Computed values

At the PBEsol level, C$_4$Cr$_3$Nb (space group No. 221) shows a V/N of 9.2 Å^3/atom. According to MACE-MPA-0 (machine-learned potential), Ca$_2$LaO$_6$Ta (space group No. 148) (-1.6% biaxial strain in the (0001) plane) has a V/N of 14.5 Å^3/atom. According to HSE06, AgCuIn$_2$Te$_4$ (space group No. 82) (at 1 GPa) has a V/N of 31.6 Å^3/atom. According to HSE06, ordered Mg$_{0.5}$Hg$_{0.5}$S (space group No. 122) has a V/N of 24.2 Å^3/atom.